{"compound": "diamond cubic silicon", "space_group": "Fd-3m", "system": "Sc(i) defect, charge q = +1, electron spin 1, symmetry ≈ C_3v", "method": "DD-PBE0 on HSE06 geometries", "remark": "the ground state is unsure", "net spin on all the Sc atoms [electrons]": 0.48, "net spin on all the Si atoms [electrons]": 1.52}